Simulation summary

| Compound | Symmetry | Case | Theory | Result |
|---|---|---|---|---|
| 2H-MoS₂ | P6₃/mmc | point defect La_Mo | r2SCAN+rVV10 | distance from the La atom to its nearest neighbour, S (charge 0) 2.68 Å; displacement of the La atom from the lattice site (charge 0) 0.01 Å; distance from the La atom to its nearest neighbour, S (charge -2) 2.68 Å; displacement of the La atom from the lattice site (charge -2) 0.02 Å; distance from the La atom to its nearest neighbour, S (charge -3) 2.67 Å; displacement of the La atom from the lattice site (charge -3) 0.03 Å |
| 2H-WS2 | P63/mmc | La on W's site | hybrid DFT (HSE06) | distance from the La atom to its nearest neighbour, S (charge 0) 2.67 Å; displacement of the La atom from the lattice site (charge 0) 0.01 Å; distance from the La atom to its nearest neighbour, S (charge -1) 2.67 Å; displacement of the La atom from the lattice site (charge -1) 0.01 Å; distance from the La atom to its nearest neighbour, S (charge -2) 2.67 Å; displacement of the La atom from the lattice site (charge -2) 0.02 Å |